At the RPBE//rev-vdW-DF2 level, adsorbed cyclo[C(C(CH3)2)CHCHC(CH3)(O)CHCH] on the Ru(10-11) surface (remark: the same calculation in rev-vdW-DF2 missed its lab check) shows a formation energy relative to CH4(g), H2O(g) and H2(g) of 10.68 eV.
At the ωB97M-V/SMD//B3LYP-D4 level, the aqueous cleavage of the Si-O bond of Si(OSiH3)F2-OSiH3 (a cluster model of SiO2) by water (3 further explicit waters, in pure water, associative path) (remark: this method missed its lab check) shows an E_elec(RC) rel. to isolated reactants of -29.4 kJ mol⁻¹, an electronic energy of transition state 1 (silicon–oxygen bond formation) referenced to the infinitely separated reactants of -16.8 kJ mol⁻¹, an Eel(INT1, adduct) − Eel(separated reactants) of -33.6 kJ mol⁻¹, an electronic energy of TS2 (H transfer) relative to the separated reactants of -19.0 kJ mol⁻¹, an Eel(INT2, adduct) − Eel(separated reactants) of -32.7 kJ mol⁻¹ and an electronic energy change from the separated reactants to transition state 3 (hydrogen transfer) of -13.8 kJ mol⁻¹.
At the PBEsol ΔSCF on r2SCAN+rVV10 geometries level, a surface O atom (bonded to Al, and to Si of the adsorbate; level with the adsorbate-free surface's top heavy atom) beside reacted SiCl4 (split into Cl3Si (on O) and Cl (with no bond to the surface)) on AlN (10-10) face with all top aluminum sites singly occupied by OH and all top nitrogen sites singly occupied by hydrogen (areal coverage of 1.08 per square nanometer) (remark: its lab check passed, but had no case like this; the surface is metastable, as it has a lower form; other products may be lower) shows an O 1s core-level binding energy (CLBE, from the surface's pre-adsorption vacuum level, aligned to one measured peak) of 536.08 eV.
According to r2SCAN + T-matrix and Boltzmann transport, substitutional O on the P site (O_P) in zinc-blende GaP (q = +1, no scattering by free electrons or holes) (remark: this method missed its lab check on dopants that give free carriers; the defect's scattering is probably a little low) has a phonon thermal conductivity at 300 K and a defect density of 1 × 10¹⁷ cm⁻³ of 102 W/m-K, a phonon thermal conductivity at 300 K and a defect density of 1 × 10¹⁸ cm⁻³ of 91.9 W/m-K, a lattice thermal conductivity at 300 K for a defect concentration of 1 × 10¹⁹ cm⁻³ of 66.4 W/m-K, a κph (T = 300 K, N_def = 1 × 10²⁰ cm⁻³) of 33.9 W/m-K and a 300 K lattice thermal conductivity at a defect density of 1E21 cm-3 of 13.1 W/m-K.
According to rev-vdW-DF2//r2SCAN+rVV10, InMe3 adsorbed on hydroxylated bixbyite In2O3(111), with 3.4 bridging OH per nm² (coverage 0.56 per nm², reacted: split into InC2H6 (on O) and CH3 (on O), 1 In-C bond opened) (remark: not checked against measurements; electrons probably enter the slab's conduction band, so it's sensitive to the cell and method; other products may be lower) has a reactive adsorption energy from the gas (negative if exothermic) of -1.96 eV.
At the HSE level, interstitial H near Si3N4 on polar GaN faces (5.4 Å into the GaN from interface 2, the N face, (000-1), of GaN against Si3N4, bonded to 1 Ga + 1 N at charge +1, bonded to 3 Ga at charge -1, Fermi level at the VBM of GaN, against H2 molecules) (remark: one site in one model; not checked against measurements) shows a formation energy, charge state +1 of -0.64 eV and a formation energy, charge state -1 of 4.83 eV.
According to transition-state theory on rev-vdW-DF2//r2SCAN+rVV10, the reaction [C5H7O2]* + HfCp2Cl2 → Cl* + [C5H7O2]Hf(C5H5)2Cl* (HfCp2Cl2 = dichlorobis(cyclopentadienyl)hafnium) at a full inhibitor layer of acetylacetone (enol) (bound by Hacac + OH* → C5H7O2* + H2O; 3.3 per nm²), less one molecule per cell, on amorphous HfO2 with 6.7 OH/nm² (in-plane cell area 1.19 nm², pressure of the gas 10 Pa) (remark: not checked against measurements; one patch of a glass that a learned potential made; the product can fall back, so it assumes a further step that takes 1 s; with estimated vibrations) has a log10(net TOF / s⁻¹) at 150 °C, without competing reactions of -15.3, a log10(net TOF / s⁻¹) at 250 °C, without competing reactions of -15.0 and a log10(net TOF / s⁻¹) at 350 °C, without competing reactions of -14.7.
At the r2SCAN+rVV10 level, polar orthorhombic (Pca21) ZrO2 ((001) film at +1% biaxial strain, single domain, axis 1 the long one and 3 along the polarization as counted from fluorite) (remark: not checked against measurements) shows an out-of-plane d33,f of a substrate-clamped film of -5.51 pm/V.